Computed values

otherwise clean (2×1)-Si(001) with a lone Ge atom right below the active site, reaction BH2* → BH* + H* (decomposition of an adsorbed fragment; the group's H moves to a surface Si atom that is three or more bonds from its site, and its B atom bonds to a surface Si atom that is two bonds from its site) at the two atoms of one dimer (Si-BH2 and Si-H), 2.36 nm² cell by RPBE//r2SCAN+rVV10 (remark: not checked against measurements; the surface rearranged as it relaxed) -> ΔE to the best-site product found -0.66 eV
Al(CH3)3* → Al(CH3)2* + CH3* on Mo(111) by rev-vdW-DF2 (remark: this method puts whole depositions too far uphill) -> reaction energy at infinite separation of the adsorbed species 0.03 eV
dissociation of adsorbed Al(CH3)Cl2 into Al(CH3)Cl* and Cl* on Al-terminated θ-CuAl2(001) by RPBE//rev-vdW-DF2 (remark: this method puts whole depositions too far uphill) -> reaction energy at infinite separation of the adsorbed species 0.02 eV
AlN(0001), with NH2 on three in four of the top Al atoms and NH3 on the rest, reaction Mo(cht)(CO)3 → Mo(cht)(CO)2* + CO (Mo(cht)(CO)3 = tricarbonyl(cycloheptatriene)molybdenum), 1.00 nm² cell by ωB97M-V//r2SCAN+rVV10 (remark: not checked against measurements; the polar slab has an unscreened field) -> reaction energy from the separated reactants to the adsorbed products 0.19 eV, ΔE_rxn (separated reactants → separated products) 0.41 eV, by-product desorption energy 0.22 eV
reaction CoO(tmeda)* → Co(tmeda)* + O* on Co(0001), tmeda: tetramethylethylenediamine by RPBE//rev-vdW-DF2 (remark: this method puts whole depositions too far uphill) -> reaction energy at infinite separation of the adsorbed species -0.09 eV
reaction Al(CH3)2* + TaF5* → Al(CH3)2F* + TaF4* on the Al-terminated Al3Ta(110) surface by optB88-vdW//rev-vdW-DF2 (remark: this method puts whole depositions too far uphill) -> reaction energy at infinite separation of the adsorbed species -0.74 eV
clean (111) surface of copper, reaction EtSH → SH* + C2H5* (EtSH = ethanethiol), 0.88 nm² cell by r2SCAN+rVV10 (remark: not checked against measurements) -> reaction energy from the separated reactants to the adsorbed products -1.15 eV
reaction CH2NCH2(a) → CH2NCH(a) + H(a) on δ-Ni2Si(100), Ni termination, b < a < c axis convention by optB88-vdW//rev-vdW-DF2 (remark: not checked against measurements) -> reaction energy at infinite separation of the adsorbed species 0.43 eV
the reaction CH3NCH2* → CH3NCH* + H* on Al/Ni-terminated NiAl(110) by RPBE//rev-vdW-DF2 (remark: not checked against measurements) -> reaction energy at infinite separation of the adsorbed species -0.05 eV
the reaction Ni(CH3N(CH3)CH2C(CH3)O)* → Ni* + CH3N(CH3)CH2C(CH3)O* on Ni/Si-terminated NiSi(111) by optB88-vdW//rev-vdW-DF2 (remark: this method puts whole depositions too far uphill) -> reaction energy at infinite separation of the adsorbed species -0.30 eV
clean (0001) surface of ruthenium, reaction Ru(tmm)(CO)3 → C7H5O3Ru* + H* (by C-H scission; Ru(tmm)(CO)3 = tricarbonyl(trimethylenemethane)ruthenium) at a full inhibitor layer of butanal (bound by butanal → C4H7O* + ½ H2; 3.8 per nm²), less one molecule per cell,, 1.57 nm² cell by r2SCAN+rVV10 (remark: not checked against measurements; the inhibitors move aside, over an unknown barrier) -> reaction energy from the separated reactants to the adsorbed products -1.01 eV
the reaction C2H2* → 2 CH* on Co/Si-terminated CoSi(100) by RPBE//rev-vdW-DF2 (remark: not checked against measurements) -> reaction energy at infinite separation of the adsorbed species 0.23 eV